Calculated properties

DFT (r2SCAN) gives an O vacancy (charge +1; the missing O was bonded to 2 In and 1 Zn; nearest metals In at 2.0 Å, In at 2.0 Å, Zn at 2.2 Å, Zn at 3.1 Å and Ga at 3.1 Å) in amorphous InGaZnO4 of low density (5.24 g/cm³) (remark: not checked against measurements; a learned potential made the glass; this form is never the stable one in HSE06) an RMS field spread σB of the whole In, Ga and H EPR hyperfine pattern about its center of gravity of 342.8 mT, a standard deviation of the full EPR spectrum due to In, Ga and H hyperfine splittings excluding the largest-contributing nucleus of 102.1 mT and a spin PR (fraction of the ~170-atom supercell) of 0.055. PBEsol on r2SCAN+rVV10 geometries gives a free-standing (001) film of 6 cation layers cut from tetragonal (P42/nmc) Hf0.5Zr0.5O2 (indexed on a 3.6 × 3.6 × 5.2 Å cell, Hf and Zr in alternate planes, with 4 H2O taken up on each face per 26 Å² cell) (remark: not checked against measurements) a bulk energy of the parent phase with respect to monoclinic P21/c bulk of 106.7 meV per cation. harmonic transition-state theory on RPBE//rev-vdW-DF2 predicts that the formation of CH₂CC* and CH₃* from CH₃C(C)CH₂* on the Mo/N-terminated (001) facet of β-phase Mo₂N has a log10(kf/s⁻¹) at 200 °C of 2.2, a log10(kf/s⁻¹) at 300 °C of 4.2 and a log10(kf/s⁻¹) at 400 °C of 5.5. PBEsol + defect scattering theory predicts that Re on Al's site in Re2Al [I4/mmm] (remark: not checked against measurements) has an average residual resistivity per at.% over crystal directions, dilute limit of 21.0 μΩ cm per at.%.